Computed values

According to HSE06 + transition-state theory with r2SCAN prefactors, interstitial Cl in amorphous InGaZnO4 (mean over sites) (remark: a learned potential made the glass; not checked against measurements; a lower hop is often missed; one hop doesn't show how mobile it is) has a log10 of the lowest-barrier hop's rate per second (charge -1, Cl moves to another place, at 100 °C) of -3.7, a log10 of the lowest-barrier hop's rate per second (charge -1, Cl moves to another place, at 250 °C) of 1.0 and a log10 of the lowest-barrier hop's rate per second (charge -1, Cl moves to another place, at 400 °C) of 3.6.